DFT results

formula & symmetry & system & functional & remark & result \\
\hline
monoclinic intermetallic Ir$_8$Rh$_2$Co & C2/m, #12 & (001) facet, slab thickness = 5.8 Å & r2SCAN+rVV10 & - & WF 5.05 eV \\
CaLa2Zn3 & P4/mmm & Cd substituting for Zn (next to 4 Ca and 4 La), 1 in 12 & DFT-r2SCAN & - & energy of substitution -0.18 eV \\
trigonal Sn$_6$Ge$_5$Si & P3m1, #156 & Sb$_\text{Sn}$ (site 4 of 6), 1/24 substitution & DFT (LDA) & - & mean density of states in a window of roughly ±0.4 eV centred on E$_F$ 0.209 states/eV per atom \\
cubic intermetallic La$_2$CrGa$_6$ & Fm-3m, #225 & - & N12 & not the ground state & mean density of states in a window of roughly ±0.4 eV centred on E$_F$ 0.546 states/eV per atom; near-E$_F$ spin polarization 21.59 %; largest atomic spin magnetic moment 1.165 Bohr magnetons \\